alpha-AlF3 (01-12), 5-fold coordinated site, reaction Al(tfac)2* + F* → Al vacancy + AlF(tfac)2(g) (tfac = trifluoroacetylacetonate) at a top Al atom (originally bonded to 5 F), 1.92 nm² surface cell / ωB97M-V//r²SCAN+rVV10 (remark: not checked against measurements; a state may be metastable) / energy required for desorption of the etch product: 5.20 eV
Me-amd/RuAl(110) (Al/Ru-terminated), 1.77 nm² cell, Me-amd: N,N'-dimethylacetamidinate / rev-vdW-DF2 / work function Φ at 2.3 nm⁻²: 3.07 eV / Bader net charge per adsorbed species (mean) at 2.3/nm²: -0.46 e / work function Φ at 2.8 nm⁻²: 2.93 eV / Bader net charge per adsorbed species (mean) at 2.8/nm²: -0.63 e / work function Φ at 3.4 nm⁻²: 2.54 eV / Bader net charge per adsorbed species (mean) at 3.4/nm²: -0.65 e
BP (F-43m, #216), Ga_P at the P core of the 30° Shockley partial dislocation, Burgers vector 1/6⟨112⟩, line along ⟨110⟩, glide plane (111), core structure: glide set, with its core atoms paired along the line, one defect per 12.8 Å of line / HSE06 on r²SCAN geometries (remark: the same calculation in r2SCAN missed its lab check in Si; includes the potential of a charged line, which depends on the cell) / segregation energy from the bulk (charge state -1) to the dislocation core (charge state -2), Fermi level at mid-gap, sign chosen so that positive means attraction: 1.65 eV / defect–dislocation interaction energy at defect charge q = -1, with attraction counted as positive: 1.50 eV / defect–dislocation interaction energy at defect charge q = -2, with attraction counted as positive: 1.97 eV
β-Si3N4(0001) (NH2: 6.0 nm⁻², NH: 6.0 nm⁻²), etch step (*N)2(*NH)HfF + HCl(g) → (*N)2HfClF···*NH2 (HCl adding across the Hf-N back bond (to *NH); Hf in place of the reacting Si atom; the site also has a dative bond to *NH), 1.50 nm² surface cell / RPBE//r²SCAN+rVV10 (remark: not checked against measurements) / energy of reaction (infinitely separated reactants to product): -0.69 eV
gas-phase dissociative ionization e⁻ + FeCp2 → FeCp + Cp⁺ + 2 e⁻ / CCSD(T)//ωB97X-D3(BJ) (remark: not checked against measurements; a large triples correction; a ground state's spin is unsure) / thermodynamic energy threshold E_thr at 0 K: 13.36 eV
Ti dissolved interstitially in a-SiCN:H with 21% H, q = +2, midgap Fermi level, mean over the most stable site in each supercell / HSE06 on r²SCAN geometries (remark: not checked against measurements; the glass is a bond-switching model; the guest binds to a flaw of the glass in some cells) / insertion energy relative to an isolated Ti atom: -5.29 eV
HfZrO4 (Pc), W on Hf's site next to interstitial H, net spin 0 μB at charge +3 and 1 μB at charge +2 / HISS (remark: the pair isn't bound at some charges; such values missed their lab check) / vertical emission energy for radiative capture of an electron by the defect in charge state +3: 2.15 eV / vertical photoionisation energy for electron release from charge state +2: 4.32 eV
CaF2 (Fm-3m), He migration by the interstitial mechanism, path: the lowest for long-range travel, charge 0 / hybrid DFT (HSE06) (remark: not checked against measurements) / migration barrier: 1.47 eV / migration volume (positive if pressure raises the barrier): 7.4 Å^3 / strain derivative of the migration barrier for biaxial strain in the (001) plane (tensile positive), minimum over orientations: -60 meV/% / dE_m/dε for in-plane biaxial strain, (001) plane (ε > 0 in tension, max. over orientations): -55 meV/% / smallest signed change in migration barrier per unit tensile strain over all orientations, uniaxial stress along [110]: -29 meV/% / (∂E_m/∂ε)_max over orientations, uniaxial stress along [110], tension positive: 0 meV/%